| Formula | Case | Theory | Remark | Initial-state gallium 1s core-electron binding energy minus its mean value in the film without defects [eV] | Initial-state gallium 1s core-electron binding energy minus that of the same atom without the defect [eV] |
|---|---|---|---|---|---|
| amorphous oxide of In and Ga in the atomic ratio 1:5 | Ga atom (bonded to 4 O; 3.84 Å from the defect) at an O vacancy holding one H (charge -1; as H on metal; the missing O was bonded to 3 Ga; nearest metals Ga at 1.8 Å, Ga at 1.8 Å, Ga at 2.0 Å, Ga at 3.3 Å and Ga at 3.6 Å) | DFT-r2SCAN | not checked against measurements; a learned potential made the glass; metals trap two of the electrons, and in HSE06 such forms are almost never as stable as charge +1; without the cell's charged background, about 0.2 eV higher per unit of positive charge; with the core hole its sign may differ | 0.11 | -0.05 |
| amorphous oxide of Ga and Zn in the atomic ratio 2:1 | Ga atom (bonded to 4 O; 3.88 Å from the defect) at interstitial H (charge -1; as a hydroxyl; nearest metals Ga at 2.4 Å, Zn at 2.6 Å, Zn at 2.7 Å, Zn at 3.1 Å and Ga at 3.2 Å) | DFT-r2SCAN | not checked against measurements; a learned potential made the glass; metals trap two of the electrons; without the cell's charged background, about 0.2 eV higher per unit of positive charge; with the core hole its sign may differ | -0.12 | 0.04 |
| amorphous oxide of Ga and Zn in the atomic ratio 1:1 | Ga atom (bonded to 4 O; 2.61 Å from the defect) at interstitial H (charge -1; as H on metal; nearest metals Zn at 1.7 Å, Zn at 1.7 Å, Ga at 2.6 Å, Ga at 3.0 Å and Zn at 3.4 Å) | DFT-r2SCAN | not checked against measurements; a learned potential made the glass; the structure isn't a minimum in HSE06; usually not the lowest form at this charge; without the cell's charged background, about 0.2 eV higher per unit of positive charge; with the core hole its sign may differ | -0.28 | -0.09 |
| amorphous oxide of Ga and Zn in the atomic ratio 5:1 | Ga atom (bonded to 4 O; 3.76 Å from the defect) at interstitial H (charge +1; as a hydroxyl; nearest metals Ga at 2.3 Å, Zn at 2.4 Å, Zn at 2.8 Å, Ga at 3.0 Å and Ga at 3.3 Å) | DFT-r2SCAN | not checked against measurements; a learned potential made the glass; without the cell's charged background, about 0.2 eV higher per unit of positive charge; with the core hole its sign may differ | -0.02 | -0.03 |